First-principles data

Compound; System; Functional; Remark; Result
brookite TiO2 with 2 Al substituting for Ti and 1 O vacancy per 8 formula units; SQS, no configurational averaging, zero stress, space group: P1; HSE06 on r2SCAN+rVV10 geometries; "not checked against measurements; the brookite cell's phonons weren't tested"; computed band gap 4.17 eV
La/F co-doped HfO2 (antipolar o-phase, Pbca, 12.5% La on cation sites, 6.25% F on anion sites); zero stress, one Hf28La4O60F4 special quasirandom structure (SQS); DFT-PBEsol; not checked against measurements; computed band gap (counting any defect levels) 4.15 eV
wurtzite GaN with B on 16.7% of the cation sites; (0001) film at +2% biaxial strain, one quasi-random Ga40B8N48 cell, lowest unconstrained path found for polarization reversal in 48 formula units; HSE06 on r2SCAN+rVV10 geometries; -; computed band gap (at the transition state) 3.40 eV
P42/nmc Hf0.5Zr0.5O2 containing 1.56% uncompensated V_O per O site; coherent with the (001) plane of the polar phase at -2% biaxial strain, in its own most stable orientation, one SQS supercell (Hf16Zr16O63); HSE06 on r2SCAN+rVV10 geometries; not checked against measurements; computed band gap (counting any defect levels) 2.28 eV
polar orthorhombic (Pca21) HfO2 with Lu on 6.25% of the cation sites and Nb on 6.25% of the cation sites; stress-free, one quasi-random Hf28Lu2Nb2O64 cell, uniform polarization reversal with the polar and spacer layers swapping roles; HSE06 on r2SCAN+rVV10 geometries; another path to the same state is lower; computed band gap (at the transition state) 5.09 eV
strontium-doped HfO2, monoclinic P21/c polymorph, 3.12% cation-site substitution, 1.56% of O sites vacant as compensation; coherent with the (111) plane of the polar phase at +2% biaxial strain, in its own most stable orientation, one SQS supercell (Hf31SrO63); HSE06 on r2SCAN+rVV10 geometries; not checked against measurements; computed band gap (counting any defect levels) 5.29 eV
In-substituted wurtzite GaN (16.7% cation-site substitution); (0001) layer biaxially strained by +3%, one Ga40In8N48 quasirandom cell, no configurational averaging; HSE06 on r2SCAN+rVV10 geometries; this method missed its lab check; computed band gap (counting any defect levels) 2.31 eV
HfO2, tetragonal, S.G. P42/nmc, 3.12% of cation sites occupied by Te; zero stress, one Hf31TeO64 special quasirandom structure (SQS); HSE06 on r2SCAN+rVV10 geometries; not checked against measurements; computed band gap (counting any defect levels) 5.24 eV
monoclinic (P21/c) ZrO2 with La on 6.25% of the cation sites and Ta on 6.25% of the cation sites; clamped to the polar phase's (001) plane at +2% biaxial strain, in its own lowest orientation, one quasi-random Zr28La2Ta2O64 cell; HSE06 on r2SCAN+rVV10 geometries; not checked against measurements; computed band gap (counting any defect levels) 5.15 eV
t-HfO2 (space group P42/nmc) with 12.5% Si placed in adjacent cation planes in turn, the planes perpendicular to b of the polar phase; no external stress, supercell composition Hf28Si4O64; HSE06 on r2SCAN+rVV10 geometries; not checked against measurements; computed band gap (counting any defect levels) 6.00 eV
Ba-doped antipolar orthorhombic Pbca ZrO2 with 3.12% Ba on the cation sites and 1.56% charge-compensating O vacancies on the O sites; coherent with the (111) plane of the polar phase at -3% biaxial strain, in its own most stable orientation, one SQS supercell (Zr31BaO63); DFT-r2SCAN; not checked against measurements; computed band gap (counting any defect levels) 4.22 eV
P42/nmc-phase ZrO2 whose cation sites are 12.5% La and whose anion sites are 6.25% F; zero stress, one Zr28La4O60F4 special quasirandom structure (SQS); HSE06 on r2SCAN+rVV10 geometries; "not checked against measurements; the tetragonal cell is distorted, and is tetragonal only on average"; computed band gap (counting any defect levels) 5.58 eV
zinc blende AlN with Yb on 33.3% of the cation sites; stress-free, one quasi-random Al32Yb16N48 cell; r2SCAN+rVV10; "the same calculation in HSE06 missed its lab check; 4f levels left out"; computed band gap (counting any defect levels) 3.15 eV
polar orthorhombic (Pca21) HfO2; stress-free, uniform polarization reversal with oxygen crossing the cation planes, through Pbcm; HSE06 on r2SCAN+rVV10 geometries; -; computed band gap (at the transition state) 5.92 eV
monoclinic (P21/c) Hf0.5Zr0.5O2 with Ca on 6.25% of the cation sites and W on 6.25% of the cation sites; stress-free, one quasi-random Hf14Zr14Ca2W2O64 cell; HSE06 on r2SCAN+rVV10 geometries; not checked against measurements; computed band gap (counting any defect levels) 3.89 eV
Ba-doped antipolar orthorhombic Pbca Hf0.5Zr0.5O2 with 6.25% Ba on the cation sites and 3.12% charge-compensating O vacancies on the O sites; zero stress, one Hf15Zr15Ba2O62 special quasirandom structure (SQS); r2SCAN+rVV10; not checked against measurements; computed band gap (counting any defect levels) 4.38 eV